First-principles data

[DFT (r2SCAN)] Ni2AuSn (Fm-3m, no. 225): near-Fermi-level density of states (DOS, window half-width ≈ 0.2 eV) = 0.504 states/eV per atom, average electron speed at the Fermi level = 7.054 10⁵ m/s
[SevenNet-0 (machine-learned potential)] CsClF (I4/mmm, no. 139): formation energy = -1.83 eV atom⁻¹